compound  space group  system  theory  remark  result
an extra Ca atom in amorphous SiOCN with 11% H  -  charge +2, Fermi level at mid-gap, mean over cells' lowest sites  r2SCAN+rVV10 on r2SCAN geometries  not checked against measurements; the glass is a bond-switching model  insertion energy relative to bulk Ca -1.54 eV; formation energy with μ_Ca set to the energy of an isolated Ca atom -3.77 eV
C  Fd-3m, no. 227  Sn_C–V_C complex, charge +1, spin 1/2, about C2h symmetry, nucleus: C with 4 C at 1.51 to 1.56 Å, 1.51 Å from the atom with the most spin, mean of 4 alike  HSE06 hybrid DFT  -  carbon-13 contact hyperfine coupling -9.05 MHz; dipolar part of the ¹³C hyperfine interaction, (A∥ − A_iso)/2 1.51 MHz; Voronoi atomic spin population ρ 0.003 electrons; s-orbital spin population in the atom's PAW sphere -0.001 electrons
alpha-phase Al2O3 with a clean exposed (1-102) plane  -  ordered monolayer of the sulfonic acid C6H6O3S (R-SO3H → RSO3* + H*, R = phenyl, H* on a surface anion), 2.74 molecules per nm², 2 per cell  BEEF-vdW on rev-vdW-DF2 geometries  not checked against measurements  average reaction energy per adsorbate (uncoated surface and gas as reference, negative = favourable) -3.19 eV
α-cristobalite-type SiO2(101) with a surface NH2 concentration of 4.9 × 10¹⁸ m⁻²  -  C atom (in C4H10AlO; bonded to H, O and 2 C) of the adsorbed product of the step N-H* + AlMe2(OiPr) → N-AlMe(OiPr)* + CH4, coverage 0.61 per nm²  HSE06 ΔSCF on r2SCAN+rVV10 geometries  not checked against measurements; one of several forms of this termination; the surface is metastable, as it has a lower form; the product may have lower forms  ΔBE(C 1s) vs. C bonded to H, O and 2 C in AlMe2(OiPr)(g) -1.50 eV
TiB2  P6/mmm, no. 191  Cr_i migration  r2SCAN meta-GGA  -  q_Bader(Cr) at the transition state 0.21 e; transition-state chromium magnetic moment 0 Bohr magnetons; defect relaxation volume in the saddle-point configuration 17.8 Å³; closest Cr-Ti contact in the saddle-point configuration 1.79 Å; closest Cr-B contact in the saddle-point configuration 1.91 Å
F-43m AlP containing 3.8×10²⁰ cm⁻³ of O_P defects (1.56% of P sites)  -  periodic array of neutral dopants, at the undoped r2SCAN lattice, site symmetry 3m, no spin-orbit coupling  r2SCAN meta-GGA  not checked against measurements  calculated mean energy of the majority-spin in-gap impurity band above the valence band maximum 1.30 eV; calculated lower edge of the majority-spin in-gap impurity band relative to the VBM 1.12 eV; calculated energy above E_v of the top of the majority-spin impurity band in the band gap 1.35 eV; occupancy of the majority-spin in-gap impurity band 100 %; dopant (O) contribution to the spin-majority defect band in the gap 13 %; proportion of the impurity-induced majority-spin gap states on the oxygen atom's nearest neighbours 35 %
layer-ordered La-doped monoclinic HfO2 (P21/c), dopants on 12.5% of the cation sites filling adjacent cation planes in turn normal to the polar phase's a axis, with compensating vacancies on 3.12% of the O sites  -  stress-free, Hf28La4O62 cell  r2SCAN meta-GGA  not checked against measurements  tr(ε_∞)/3 4.51
(Y, V) co-doped rutile TiO2 with 1 Y and 1 V on Ti sites in 16 formula units  -  lowest arrangement found, stress-free, space group P1, the ideal rutile cell's axes a ≤ b, single domain at 0 K and fixed strain  r2SCAN+rVV10 with PBEsol's Born charges and ε∞  this method missed its lab check; the rutile cell can't hold a distortion that may lower it; the cell is polar, so this may be a frozen ferroelectric's response; undoped rutile TiO2 comes out much too soft  smallest eigenvalue of the static dielectric tensor 83.7; intermediate principal component of the diagonalized static dielectric tensor 180; static dielectric constant ε_s (largest principal component) 241
amorphous oxide of In and Ga in the atomic ratio 3:1  -  O atom (neighbours Ga at 1.85 Å (which has 4 O), In at 2.16 Å (5 O), In at 2.24 Å (3 O); 3.08 Å from the defect) at an O vacancy (charge 0; the missing O was bonded to 3 In; nearest metals In at 1.6 Å, In at 2.2 Å, In at 2.6 Å, In at 2.8 Å and Ga at 3.0 Å)  LAK with a full core hole on r2SCAN geometries  such values missed their lab check; a learned potential made the glass  change in oxygen K-edge X-ray absorption onset energy from that of the same atom without the defect -0.22 eV; centre-of-gravity shift of the O K-edge absorption spectrum with respect to the same atom in the defect-free cell -0.19 eV
silver interstitial in hydrogenated SiCN glass, 39 at.% hydrogen  -  Fermi level at mid-gap  DD-PBE0 on r2SCAN geometries  not checked against measurements; the glass is a bond-switching model; no lower charge was tried  charge state with the lowest formation energy 1 e
monolayer MoS2, with one top S in 16 missing  -  reaction TiCl4 → TiCl3* + Cl* (dissociative adsorption), 1.40 nm² cell  r2SCAN+rVV10  the saddle may be that of another motion  transition-state interatomic distance of the Ti–S bond made in the reaction 2.70 Å; transition-state interatomic distance of the Cl–Mo bond made in the reaction 2.62 Å; TS bond length of the Ti–Cl bond that is cleaved 2.43 Å; lower bound on the TS imaginary frequency 16 cm⁻¹
BH2N(C(CH3)(NCH(CH3)2))(CH(CH3)2)* → iPr-amd* + BH2* on Co(0001)  -  iPr-amd: N,N'-diisopropylacetamidinate  r2SCAN+rVV10//rev-vdW-DF2  the same calculation in rev-vdW-DF2 missed its lab check; a lower, chelated state may have been missed  activation energy from the adsorbed reactant 1.08 eV
the aqueous reaction CH3COOH + Si(OH)2(CH3)(OSiH3) → Si(OH)2(CH3)(OC(O)(CH3)) + SiH3(OH)  -  undissociated molecules at 1 mol/L in pure water, no explicit solvent  ωB97M-V/C-PCM//B3LYP-D4  checked against only a few measurements  free-energy change ΔG from reactants to products at 25 °C 23.7 kJ/mol
amorphous-phase GeSe2  -  reaction Ge-Se + HBr → Ge-Br + H-Se of one molecule with one Ge-Se bond, at one 2.39 Å bond picked for a low transition state, with the attacked Ge bonded to 4 Se, and the leaving Se to 2 Ge at an angle of 103° to the bond, in the product  r2SCAN+rVV10  a learned potential made the glass  internuclear distance r between the attacked germanium and the leaving selenium 4.05 Å; Ge–Br_mol distance at the attacked Ge 2.36 Å; distance between the Br of the molecule and the transferred H 3.77 Å; internuclear distance r from the migrating H to the leaving-group Se 1.49 Å
clean (-111)-oriented monoclinic ZrO2 surface  -  Co atom (in C12H10Co2O6; bonded to 4 C and Co, and to O of the surface) of reacted dicobalt hexacarbonyl tert-butylacetylene (rearranged), coverage 0.75 per nm²  r2SCAN ΔSCF on r2SCAN+rVV10 geometries  not checked against measurements; other products may be lower; less sure for a transition metal in a compound  core-level Co 2p3/2 binding-energy shift (relative to Co bonded to 5 C and Co in gaseous CCTBA) -0.35 eV; initial-state part of the Co 2p3/2 shift (relative to Co bonded to 5 C and Co in gaseous CCTBA) 0.60 eV; final-state (screening) part of the Co 2p3/2 shift (relative to Co bonded to 5 C and Co in gaseous CCTBA) -0.95 eV
the reaction Rh(MeCp)* + O* → Rh(cyclo[C(CH2)CHCHCHCH])* + OH* on Rh(100)  -  -  harmonic transition-state theory on optB88-vdW//rev-vdW-DF2  the same calculation in rev-vdW-DF2 missed its lab check on barriers; a ligand is bound by another atom than usual; an adsorbate's ring lies on the surface, and has nearly left its metal; the barrier may be far too high, as the path may not begin at the reactant's lowest pose  log10 of the site-normalized forward rate constant in s⁻¹ at unit coverages, 200 °C 2.2; log10 of the site-normalized forward rate constant in s⁻¹ at unit coverages, 300 °C 3.9; log10 of the site-normalized forward rate constant in s⁻¹ at unit coverages, 400 °C 5.2